| Compound | Case | Functional | Remark | IR intensity per cell with the field normal to the surface [km/mol] |
|---|---|---|---|---|
| Si(001)-(2×1):H surface | band of the bend of GeH bonded to three Si (2 modes per cell) at the reacting site after the step H* + H* → H2(g) (with one atom from each of two neighbouring top atoms that aren't dimerised (SiH-H and GeH-H); each site atom also has an outer H), slab model with a cell area of 2.4 nm² | r2SCAN+rVV10 | not checked against measurements; this method's intensities are noisy on Si and Ge, and weak ones by twofold or more; the product may have lower forms | 0.2 |